DFT results

crystal, symmetry, system, theory, length of lattice vector a [Å], b [Å], c [Å], mean distance between the dopant and the closest atom [Å], change in average atomic volume [%]
monoclinic KLaSiS4, P21/m, "Cl_S (site 3 of 3), 12.5% Cl", r2SCAN, 6.462, 6.627, 8.949, 2.904, 0.807